Computed values

| compound | system | theory | remark | result |
|---|---|---|---|---|
| adsorbate-free GaAs(110) | reaction SiH4(g) → SiH3* + H* (dissociative adsorption; SiH3 goes to the As atom and H to the Ga atom) at two top atoms that surface each other across a trough (bare Ga and bare As), A = 1.35 nm² per surface cell | rev-vdW-DF2//r²SCAN+rVV10 | r2SCAN+rVV10 missed its lab check on barriers | activation barrier relative to the adsorbed state 0.63 eV; relative energy of the transition state (zero = separated reactants) 0.35 eV; activation energy of the reverse reaction 0.49 eV; energetic span δE, max(E_j − E_i) with state j after state i 0.63 eV |
| [In(H2O)6]³⁺ + C3H10N2 ⇌ [In(C3H11N2)(OH)(H2O)4]³⁺ + H2O in water | ligand, in any protonation state: 1,3-diaminopropane | r²SCAN-D4/SMD//B3LYP-D4 with 12 explicit outer waters | the same calculation in ωB97M-V/SMD missed its lab check; the method's mean absolute error on like measurements is 1.9 log units | log10 K_assoc at T = 25 °C 12.2 |